Simulation summary

We ran HSE06-D3(BJ)//r²SCAN+rVV10 on the reaction O-H* + Ru(tmm)(CO)3 → O-Ru(CO)3(tmm·H)* (Ru(tmm)(CO)3 = tricarbonyl(trimethylenemethane)ruthenium) at a full inhibitor layer of 1,2,4-triazole (bound by triazole + OH* → C2H2N3* + H2O; 3.4 per nm²), less one molecule per cell, on amorphous SiO2 with 4.1 OH per nm² (1.45 nm² cell) (remark: not checked against measurements; one patch of a glass that a learned potential made; the slab has a lower form) and found that its TS energy relative to separated reactants is 0.97 eV, its activation barrier from the adsorbed state is 1.67 eV, its inhibitor-induced shift in transition-state energy (inhibited minus uninhibited surface, each at its best site) is 0.85 eV and its ΔE, separated reactants → adsorbed products is -0.25 eV.
We ran ωB97X-D3(BJ) on the reactant complex of the gas-phase reaction Hf(CH3O)3Cp + Si(OH)2(OSiH3)2 → Hf(OSi(OH)(OSiH3)2)(CH3O)2Cp + CH3OH (singlet; second reactant: a molecular model of a geminal silanol; surface modeled: silica) and found that its Hf-O bond length (bond that breaks during the reaction) is 2.00 Å, its MBO(Hf–O) for the bond broken during the reaction is 0.85, its H-O bond length (bond that breaks during the reaction) is 0.98 Å, its MBO(H–O) for the bond broken during the reaction is 0.86, its Hf–O distance (bond formed in the reaction) is 3.54 Å and its bond order (Mayer) of the Hf–O bond formed on going from reactants to products is 0.06.
When gaseous ScH3 (name: scandium trihydride) is calculated with ωB97M-V//ωB97X-D3(BJ), the hydrogen 1s content of the orbital vacated by vertical electron removal is 75 %, the scandium 3d content of the orbital vacated by vertical electron removal is 18 %, the proportion of the orbital losing an electron on vertical ionization that is not described by the free atoms' occupied shells is 7 % and the root-mean-square (RMS) radius of the orbital from which the electron is removed in vertical ionization is 1.7 Å.
We ran DD-PBE0 on an interstitial O2 molecule in amorphous Ga2O3 (mean over sites beside voids, Fermi level at the conduction band minimum, against O2 gas) (remark: a learned potential made the glass; not checked against measurements, and a related check on crystals missed; without dispersion) and found that its E_form, charge state 0 is 0.86 eV, its E_form, charge state -1 is -0.56 eV and its E_form, charge state -2 is -2.25 eV.
We ran harmonic transition-state theory on r²SCAN+rVV10//rev-vdW-DF2 on CH3NC(CH3)NCH* → CH3NC(CH3)NC* + H* on Al/Rh-terminated RhAl(110) (remark: the same calculation in rev-vdW-DF2 missed its lab check on barriers) and found that its log₁₀ of the forward rate constant kf (s⁻¹) at 200 °C is 3.5, its log₁₀ of the forward rate constant kf (s⁻¹) at 300 °C is 5.2, its log₁₀ of the forward rate constant kf (s⁻¹) at 400 °C is 6.4 and its 300 °C reverse rate constant per site at unit coverages, log10(k/s⁻¹) is 3.9.
When an O atom (bonded to 2 Ga and 1 Zn at 1.81 to 2.07 Å) in low-density amorphous structure of InGaZnO4 at 4.75 grams per cubic centimetre (defect-free, quenched sample 4) is calculated with r2SCAN meta-GGA (remark: such values missed their lab check; a learned potential made the glass), the C_Q(¹⁷O) is 4.15 MHz and the electric field gradient asymmetry parameter is 0.64.
When the reaction GaCH3(g) → GaCH3* (adsorption of a growth species) on H-terminated InN(0001)-(2×2) with N adatoms (1.30 nm² cell) is calculated with r²SCAN+rVV10 (remark: not checked against measurements; a bond of the slab itself opens), the ΔE_ads (negative when energetically favorable) is -2.64 eV.
When solid Ga(C14H26N3)(Et)2 (C14H26N3 has SMILES CC(C)(C)NCc1ccc(CNC(C)(C)C)[n-]1) (molecular crystal, space group P21/c, 4 formula units per primitive cell, hypothetical packing copied from the Al analogue) is calculated with rev-vdW-DF2, the mass density is 1.273 g/cm³ and the lattice parameter along the unique axis is 17.697 Å.